We ran r2SCAN+rVV10 on a Ge-for-S substitution in wurtzite CdS (remark: the spin is unsure) and found that its on-site magnetic moment of Ge in the 0 charge state, integrated over the PAW sphere is 0.53 Bohr magnetons and its on-site magnetic moment of Ge in the -1 charge state, integrated over the PAW sphere is 0.26 Bohr magnetons.
When a Ge-for-Ta substitution in anosovite-type Ta3N5 (on the 8f site with 6 N neighbours at a mean 2.09 Å) is calculated with r2SCAN (remark: this charge state isn't settled), the on-site magnetic moment of Ge in the +2 charge state, integrated over the PAW sphere is 0.00 Bohr magnetons.